DFT results

When Cs2Au6Se3S in Cm is calculated with DFT-PBEsol, the ⟨dNN⟩ (Cs site, 18-fold coordination) is 3.961 Å.